Computed values

Within LDA, ordered In0.8Ga0.2P (Cm) ((010) in-plane biaxial strain of +1.5%) is found to have a conduction-band effective mass of 0.05 m_0.